Crystal; Symmetry; System; Functional; Result
monoclinic IrPtSi₂ (0 1 0) surface; No. 11; film 3.6 angstroms in thickness; DFT-r2SCAN; electron work function 4.81 eV
GeSn2N4; I-42d; -; DFT-PBEsol; me* 0.10 mₑ
trigonal Ti₃Nb₃Al₂C₄; No. 164; -; DFT-PBE; "unit-cell parameter a 3.104 angstrom; lattice parameter c 18.93 angstrom"
Mg4TeSe3; R3m; neutral Se vacancy (site 1 of 3), under -3% of biaxial strain in the (0001) plane (on the ordered crystal's own axes), 32-atom cell; AM05; "calculated largest energy gap near the Fermi level 1.208 eV; calculated energy of the lowest unoccupied state relative to the highest occupied state 1.208 eV"
rhombohedral InAlCTe; No. 160; -; DFT-PBEsol; me* 0.09 mₑ
SnS; Pnma; (010) surface, 4.0 Å film; DFT-PBEsol; γ_surf 0.34 J m⁻²
WRuO₄; -; thin (010)-oriented layer, ~14 Å thick ({110} of the parent tetragonal lattice), outermost O replaced by S; DFT-PBEsol; electronic DOS in a window of about ±0.2 eV centered on the Fermi energy 0.494 states/eV per atom
HfGeZrTiO8; P2; -; DFT-PBE; static dielectric constant ε0 19.3